KClF₂ in #166 by DFT (LDA) (remark: doubtful) -> hole eff. mass (directional harmonic avg.) 3.359 mₑ
CuSbS₃ in #12 by DFT-r2SCAN (remark: doubtful) -> hole eff. mass (directional harmonic avg.) 0.380 mₑ